Simulation summary

When monolayer PtTeSe stacked on monolayer HfS2 is calculated with r2SCAN+rVV10 with HSE06 band edges (remark: this method failed a lab check: barrier for holes), the hole barrier from HfS2 into PtTeSe is -1.19 eV. When monolayer CH stacked on monolayer InSe is calculated with r2SCAN+rVV10 with HSE06 band edges (remark: this method failed a lab check: barrier for holes), the hole barrier from InSe into CH is -1.07 eV. When monolayer WSi2N4 stacked on monolayer PtSeTe is calculated with r2SCAN+rVV10 with HSE06 band edges (remark: this method failed a lab check: barrier for holes), the hole barrier from PtSeTe into WSi2N4 is 0.952 eV. We ran r2SCAN+rVV10 with HSE06 band edges on monolayer BN stacked on monolayer phosphorene (remark: this method failed a lab check: barrier for holes) and found that its hole barrier from phosphorene into BN is 1.34 eV.